Simulation summary

When the dissociative attachment of a free electron to MoSCl3 (gas phase, products MoCl3⁻ and S) is calculated with PBE0-D3(BJ)//ωB97X-D3(BJ) (remark: not checked against measurements), the thermochemical threshold at 0 K is 1.56 eV.
When the gas-phase ion-pair formation e⁻ + AsCl2(OtBu) → AsCl2⁻ + OtBu⁺ (rearranged) + e⁻ is calculated with B2GP-PLYP-D3(BJ)//ωB97X-D3(BJ) (remark: not checked against measurements; a ground state's spin is unsure), the thermochemical threshold at 0 K is 7.32 eV.
We ran CCSD(T)//ωB97X-D3(BJ) on the B⁺ + H⁻ ion-pair channel in gas-phase electron–BH collisions (remark: not checked against measurements) and found that its thermochemical threshold at 0 K is 11.01 eV.
We ran ωB97M-V//ωB97X-D3(BJ) on the GaH2⁺ + OH⁻ channel in the electron-impact ion-pair dissociation of gas-phase GaH2(OH) (remark: not checked against measurements) and found that its thermochemical threshold at 0 K is 9.81 eV.
When the gas-phase electron-impact dissociative ionization PO + e⁻ → O⁺ + P + 2e⁻ is calculated with B2GP-PLYP-D3(BJ)//ωB97X-D3(BJ) (remark: not checked against measurements), the thermochemical threshold at 0 K is 19.69 eV.
When the gas-phase dissociative ionization e⁻ + CoCp(CNMe) → Co(CNMe)⁺ + Cp + 2 e⁻ (CNMe: methyl isocyanide) is calculated with B2GP-PLYP-D3(BJ)//ωB97X-D3(BJ) (remark: not checked against measurements), the thermochemical threshold at 0 K is 9.61 eV.
When the electron-impact fragmentation of SbFCl2 gas into the cation SbCl2⁺ and the atomic anion F⁻ is calculated with ωB97M-V//ωB97X-D3(BJ) (remark: not checked against measurements), the thermochemical threshold at 0 K is 9.59 eV.
When the gas-phase ion-pair formation e⁻ + GeF(NH2)2 → Ge(NH2)2⁺ + F⁻ + e⁻ is calculated with ωB97M-V//ωB97X-D3(BJ) (remark: not checked against measurements), the thermochemical threshold at 0 K is 8.56 eV.